When an In atom (bonded to 5 O; 3.25 Å from the defect) at interstitial H (charge -1; as a hydroxyl; nearest metals Ga at 2.4 Å, In at 2.6 Å, Ga at 2.7 Å, Zn at 2.8 Å and In at 3.3 Å) in am-InGaZnO₄ is calculated with LAK on r²SCAN geometries (remark: such values missed their lab check, which had only other elements; a learned potential made the glass; it may ionize in a larger cell; metals trap two of the electrons, and in HSE06 such forms are almost never as stable as charge +1), the C_Q(¹¹⁵In) is 139 MHz.